Calculated properties

With HSE06 on r2SCAN geometries, we obtain for a Zn atom (bonded to 4 O at 1.87 to 2.27 Å) in amorphous oxide of Ga and Zn in the atomic ratio 1:5 (defect-free, quenched sample 7) (remark: such values missed their lab check; a learned potential made the glass) a ⁶⁷Zn quadrupole coupling C_Q (eQV_zz/h) of 39.6 MHz.

Calculations on a Zn atom (bonded to 5 O; to 4 O without the defect; 3.53 Å from the defect) at an O vacancy holding one H (charge +1; as H on metal; the missing O was bonded to 2 Ga and 1 Zn; nearest metals Ga at 1.8 Å, Zn at 2.0 Å, Ga at 2.8 Å, Zn at 3.3 Å and Ga at 3.5 Å) in amorphous In-Ga-Zn-O (In:Ga:Zn = 1:3:2) with LAK on r2SCAN geometries (remark: such values missed their lab check; a learned potential made the glass; includes a lasting rearrangement of the glass) yield a ⁶⁷Zn quadrupole coupling C_Q (eQV_zz/h) of -17.7 MHz.